Calculated properties

When rock-salt strontium monoxide is calculated with RPBE (remark: of the electrons alone, at long wavelengths), the refractive index is 1.93 and the birefringence is 0.000. In the lab, it shows a refractive index of 1.871 (at 589 nm).